Compound; Space group; System; Theory; Atomic shift from the bulk-truncated position perpendicular to the vicinal plane (positive toward the vacuum) [Å]; Mean bond strain with respect to the bulk crystal [%]; Centre of the occupied d band (ε_d − E_F) [eV]; Local magnetic moment [Bohr magnetons]
Co; Fm-3m, cubic; type A step (close-packed edge, {100}-type riser) between (111) terraces, vicinal (223), 9.9 Å terraces, step height 1 ML, no reconstruction, Co site with CN = 10 for r_cut = 2.94 Å; DFT (PBEsol); 0.05; 0.0; -2.15; 1.70